Calculated properties

## first TS of the aqueous Hf(OH)F<sub>2</sub>-OHf(OH)<sub>3</sub> + H<sub>3</sub>PO<sub>4</sub> reaction (Hf-O bond breaking, cluster model of HfO<sub>2</sub>), 3 further explicit waters, etchant at 1 mol/L, a path on which the metal first binds the new group; at this point: Hf-O forms
B3LYP-D4/C-PCM results
length of the Hf–O bond to the leaving group: 2.087 Å
imag. freq. (abs. value): 78 cm^-1
length of the forming Hf–O bond: 3.506 Å
∠(incoming group···central atom–leaving group): 68 °

## post-reaction complex of the gas-phase protolysis Hf(CH<sub>3</sub>O)<sub>4</sub> + HCOOH → Hf(CH<sub>3</sub>O)<sub>3</sub>(HCOO) + CH<sub>3</sub>OH, singlet state
ωB97X-D3(BJ) results
d(Hf–O) for the bond broken by the reaction: 2.34 Å
Mayer bond index of the Hf-O bond that the reaction cleaves: 0.34
d(H–O) for the bond broken by the reaction: 3.40 Å
Mayer bond index of the H-O bond that the reaction cleaves: 0.00
Hf-O internuclear distance for the bond formed in going from reactants to products: 2.27 Å
hafnium-oxygen bond order from Mayer analysis for the bond that the reaction forms: 0.91